DFT results

Compound & Symmetry & System & Functional & Result \\
\hline
MgV3O6 & P1 & transition: Curie & r2SCAN+U fit to orders, Monte Carlo & Curie temperature TC by total-energy mapping 146 K \\
LiFeVO₄F & P-1 & - & r2SCAN+U & computed smallest direct gap 2.40 eV \\